Computed values

At the r2SCAN + T-matrix and Boltzmann transport level, phosphorus vacancies in zinc-blende GaP (+1 charge state, 1 × 10²⁰ defects per cm³, at 300 K within the relaxation time approximation, excluding scattering by free carriers) (remark: this method missed its lab check on dopants that give free carriers; the defect's scattering is probably a little low; a lower structure may have been missed; this charge state may not be the stable one; rough, as an atom is too loosely held to be harmonic) shows an upper cutoff frequency for 50% of the cumulative phonon thermal conductivity of 2.2 THz and a phonon MFP at 50% thermal conductivity accumulation of 59 nm. At the harmonic transition-state theory on r2SCAN+rVV10//rev-vdW-DF2 level, the reaction Ru(C2H5)F4* + H* → RuF4* + C2H6* on Al-terminated RuAl(100) (remark: the same calculation in rev-vdW-DF2 missed its lab check on barriers; the saddle is only one stage's, and another may be higher; a much lower path may exist; DFT didn't follow the whole path) shows a log10 of the forward rate coefficient in s⁻¹ per surface site at 200 °C, for unit coverages of the reactants of -0.3, a log10 of the forward rate coefficient in s⁻¹ per surface site at 300 °C, for unit coverages of the reactants of 2.0, a log10 of the forward rate coefficient in s⁻¹ per surface site at 400 °C, for unit coverages of the reactants of 3.6 and a log10 of the reverse reaction rate per site in s⁻¹ at unit coverages and 300 °C of -2.7. According to rev-vdW-DF2, the surface reaction chain-C6(ads) → 2 CCC(ads) on Mo(321) (chain-C6: a chain of bare carbon atoms) (remark: not checked against measurements) has a surface reaction energy ΔE, each adsorbate in its own cell of -0.46 eV. According to GGA-PBEsol, the Σ19 (32-50) twin boundary in WC-type WC (remark: not checked against measurements) has a GB energy of 3.670 J m⁻². According to PBEsol ΔSCF on r2SCAN+rVV10 geometries, a surface Rh atom (bonded to 9 Rh, and to Cl of the adsorbate; 0.1 Å above the adsorbate-free surface's top heavy atom) beside intact adsorbed HCl on Rh(111) (clean surface) (coverage = 1.01/nm2) (remark: at best metastable, as a reacted form is lower) has an E_B(Rh 3d5/2) (E_F = 0, calibrated to one experimental line) of 306.91 eV and an E_B(Rh 3d5/2) − E_B(substrate Rh 3d5/2) of -0.31 eV. At the transition-state theory on HSE06-D3(BJ)//r2SCAN+rVV10 level, the reaction O-H* + Ru(tmm)(CO)3 → O-Ru(CO)3(tmm·H)* (Ru(tmm)(CO)3 = tricarbonyl(trimethylenemethane)ruthenium) at a full inhibitor layer of ethanol (bound by EtOH + OH* → C2H5O* + H2O; 5.4 per nm²), less one molecule per cell, on amorphous Al2O3 with 7.2×10¹⁴ OH/cm² (supercell area 1.11 nm², p_gas = 10 Pa) (remark: not checked against measurements; one patch of a glass that a learned potential made; the product can fall back, so it assumes a further step that takes 1 s; the slab has a lower form; with estimated vibrations) shows a log10 of the net rate per site in s⁻¹ at 150 °C, ignoring competing reactions of -36.4, a log10 of the net rate per site in s⁻¹ at 250 °C, ignoring competing reactions of -32.1 and a log10 of the net rate per site in s⁻¹ at 350 °C, ignoring competing reactions of -29.2. According to rev-vdW-DF2 on r2SCAN+rVV10 geometries, one Ar atom in a-SiC:H with 42 at.% H (modeled as Si40C44H60) (remark: not checked against measurements; the glass is a bond-switching model; in some cells the top is approximate, as no saddle converged) has a median of E_TS − E_gas for permeation over 5 cells (TS: highest point of the easiest path through the glass, gas: free-gas reference state) of 2.24 eV and a median migration energy E_m of 5 model cells (deepest site to the peak of the lowest-barrier path across the glass) of 2.00 eV. According to LAK on r2SCAN geometries, an O atom (bonded to 2 In and 1 Zn at 1.94 to 2.06 Å) in amorphous InGaZnO_x (In/Ga/Zn molar ratio 10/1/1) (quenched structure 1, no defects) (remark: such values missed their lab check; a learned potential made the glass) has a ¹⁷O quadrupolar coupling constant C_Q of 5.42 MHz.